[r2SCAN] rhombohedral CaSnO3 (R-3), Sn-site Fe, 1 in 8: lattice constant a = 5.470 Å, lattice constant c = 15.26 Å, mean distance from the doped site to its 6 nearest neighbours = 1.983 Å, change in volume per atom = -1.403 %
[PBEsol] tetragonal YRh2As2 (P4/nmm), (100) surface plane, 6.2 Å film: surface energy = 1.28 J/m2
[HSE06] monoclinic BaLaAuTe3 (P2_1/m), neutral Te monovacancy (next to 2 Ba and 3 La), 24-atom cell (remark: doubtful: the moment doesn't fit the electron count, so bands are partly filled on this k-mesh): calculated widest gap near the Fermi level = 0.520 eV, calculated gap between filled and empty levels = 0.000 eV, net spin moment of the cell = 1.25 μB, largest spin moment on one atom = 0.106 μB
[r2SCAN] orthorhombic Ti3MoRh (Cmcm), (001) surface plane, 8.8 Å film: mean distance to the nearest neighbour = 2.574 Å, distance between the film's outermost nuclei = 6.530 Å, shortest distance between two atoms = 2.520 Å
[PBEsol] rhombohedral KTlI2 (R-3m), (11-20) surface plane, 9.8 Å film: electron affinity = 2.24 eV
[r2SCAN] SnGe13C2 (Cm), neutral Ge vacancy (site 13 of 13), 48-atom cell (remark: doubtful: a label or description may not fit the structure that was computed): mean outward shift of the defect site's first shell of neighbours = -0.593 Å
[TPSS] tetragonal KAuC2 (P4/mmm), (110) surface plane, 6.0 Å film: electron affinity = 2.41 eV
[HSE12s] CaMgAuIn, (110)-oriented slab, about 12 Å thick (on the ordered crystal's own axes), with Cd for the outermost In: calculated band gap = 0.00 eV
[HSE06] tetragonal La2ScTe2S2 (I4/mmm), (100) surface plane, 4.8 Å film: calculated band gap = 0.00 eV
[r2SCAN+D4] K4AuCl3 (Pm-3m), Te substituting for Cl, 1 in 12: net spin moment of the cell = 1 μB, largest spin moment on one atom = 0.683 μB
[r2SCAN] orthorhombic PbCd7S8 (Amm2), S-site As (site 3 of 4), 6.25% As: calculated widest gap near the Fermi level = 0.378 eV, calculated gap between filled and empty levels = 0.000 eV
[r2SCAN] monoclinic Ir3Cu (C2/m): lattice constant a = 8.833 Å, lattice constant b = 2.711 Å, lattice constant c = 4.637 Å